{"compound": "Si", "system": "pair made of iron in an interstitial position and gallium on a lattice site, charge 0, spin 3/2, about C3v symmetry, nucleus: Si with 4 Si at 2.34 to 2.36 Å, 4.79 Å from the atom with the most spin, mean of 3 alike", "method": "hybrid DFT (HSE06)", "remark": "the isotropic part lacks core polarization", "isotropic HFCC of ²⁹Si [MHz]": 2.99, "axial spin-dipolar term b of the ²⁹Si A-tensor (A∥ = a_iso + 2b) [MHz]": -0.22}
{"compound": "4H-SiC", "space_group": "P63mc", "system": "N on C's site next to P on C's site, 4H polytype, charge +1, spin 1/2, on the hexagonal site of C and the hexagonal site of C, about C1 symmetry, nucleus: Si with 3 C at 1.86 to 1.87 Å and 1 N at 1.88 Å, 3.14 Å from the atom with the most spin", "method": "DD-PBE0 on HSE06 geometries", "remark": "sensitive to the k-mesh; rough, as it's sensitive to the k-mesh; the isotropic part lacks core polarization", "isotropic HFCC of ²⁹Si [MHz]": -23.1, "axial spin-dipolar term b of the ²⁹Si A-tensor (A∥ = a_iso + 2b) [MHz]": -2.45}
{"compound": "β-Si3N4", "space_group": "P63/m", "system": "interstitial Ti, charge +2, spin 1, about S6 symmetry, nucleus: Si with 4 N at 1.70 to 1.77 Å, 2.84 Å from the atom with the most spin, mean of 6 alike", "method": "PBEsol on HSE06 geometries", "remark": "the isotropic part lacks core polarization", "isotropic HFCC of ²⁹Si [MHz]": -1.54, "axial spin-dipolar term b of the ²⁹Si A-tensor (A∥ = a_iso + 2b) [MHz]": -0.73}